First-principles data

## pristine ruthenium (0001) substrate, surface Ru atom (bonded to 9 Ru, and to Cl of the adsorbate; level with the adsorbate-free surface's top heavy atom; one of 5 alike) beside the adsorbed product of the step SiH2Cl* → SiH2* + Cl* (earlier: SiH2Cl2 dissociates at its bond to Cl), coverage 0.99 per nm²
r2SCAN on r2SCAN+rVV10 geometries results
remark: two H had left the Si atom beforehand, which the equation doesn't show; the product may have lower forms
ground-state q<sub>Bader</sub>(Ru): 0.08 e
Bader charge on core-ionised Ru, counting the hole's positive charge: -0.20 e
highest minus lowest initial-state Ru 3d5/2 core-level shift (CLS) among like atoms: 0.12 eV